DFT results

| formula | symmetry | theory | ⟨F⟩_Ni (r²SCAN) [N/m] |
|---|---|---|---|
| WNiB2 | Pmma | r²SCAN, harmonic | 147 |